Calculated properties

Ag2BiO4 in I41/a by HSE06 -> crystallographic density D_x 8.75 g/cc, decomposition energy ΔE_d (compound minus competing phases) 182 meV per atom
Al₃CuLa₄O₁₂ in P-1, triclinic by r2SCAN -> crystallographic density D_x 6.67 g/cc, decomposition energy ΔE_d (compound minus competing phases) 28 meV per atom, cohesive energy per atom 6.48 eV per atom
Cs₂Mo₃O₁₀ in C2/c, monoclinic by r2SCAN -> crystallographic density D_x 4.05 g/cc, decomposition energy ΔE_d (compound minus competing phases) -8 meV per atom, cohesive energy per atom 5.33 eV per atom
anatase-type zirconia (101) surface in I4₁/amd, tetragonal by r2SCAN -> surface formation energy 1.0 J m⁻² [observed: ZrO2 (monoclinic, P21/c): mean surface energy = 1.9 J/m² (surface enthalpy, derived from calorimetric data)]